DFT results

PW91 gives LiZn$_{3}$ (space group #194) (remark: doubtful) a density of states within about 0.4 eV of the Fermi energy of 0.240 states/eV per atom.

DFT-LDA gives L12 Pt3Zn (space group Pm-3m) a density of states within about 0.4 eV of the Fermi energy of 0.765 states/eV per atom.

GGA-PBEsol predicts that Ta (space group Im-3m) has a density of states within about 0.4 eV of the Fermi energy of 1.273 states/eV per atom, a Voigt–Reuss–Hill shear modulus of 68.40 GPa, a VRH-averaged elastic modulus E of 185.1 GPa, a c$_{11}$ of 286.4 GPa, a c$_{12}$ of 170.9 GPa and a c$_{44}$ of 76.58 GPa. When it is measured, the shear modulus is 68.9 GPa (fiber), the Young's modulus is 186 GPa (wire), the C11 is 263.9 GPa (bcc, single crystal), the C12 is 157.4 GPa (single crystal, 298 K) and the C44 is 81.8 GPa (single crystal, 298 K).

GGA-PBEsol predicts that rock salt LaSb has a density of states within about 0.4 eV of the Fermi energy of 0.192 states/eV per atom, a Voigt–Reuss–Hill shear modulus of 31.50 GPa, a VRH-averaged elastic modulus E of 79.93 GPa, a c$_{11}$ of 145.2 GPa, a c$_{12}$ of 13.86 GPa and a c$_{44}$ of 18.31 GPa.

DFT-LDA predicts that Cu3Au-type Pt$_{3}$Sn has a density of states within about 0.4 eV of the Fermi energy of 0.339 states/eV per atom.

GGA-PBEsol predicts that Sc4AgRh3 (space group Im-3m) has a density of states within about 0.4 eV of the Fermi energy of 0.606 states/eV per atom, a Voigt–Reuss–Hill shear modulus of 34.67 GPa, a VRH-averaged elastic modulus E of 95.90 GPa, a maximum zone-centre phonon frequency ω$_{max}$ of the modelled cell of 277.7 cm^-1, a formation energy referenced to the Pm$\bar{3}$m phases of ScRh and ScAg of 44.00 meV per atom and a VRH Poisson's ratio of 0.383.

DFT-LDA predicts that TaW (space group P4/nmm) (2 + 2 superlattice) has a density of states within about 0.4 eV of the Fermi energy of 0.589 states/eV per atom.

GGA-PBE predicts that L12 Pd3Pt (space group Pm-3m) (remark: doubtful: the average over energy may be far from the value at the Fermi level itself, and can even change the other way) has a density of states within about 0.4 eV of the Fermi energy of 1.601 states/eV per atom.